Simulation summary

Compound	Space group	System	Functional	Remark	Result
ordered CdS₀.₅Se₀.₅	P3m1	biaxially strained by +1% in the (0001) plane, cell otherwise fixed	optB88-vdW	doubtful: the differences between the cells may be largely numerical noise or rounding	direction-averaged hole mass mh (harmonic mean) 0.216 mₑ
Sr₅Sb₃O₁₂	P1̄	+0.8% strain applied along the [010] axis	MACE-MPA-0 (machine-learned potential)	-	E_strain 0.381 meV atom⁻¹; uniaxial stress (tension positive) 1.042 GPa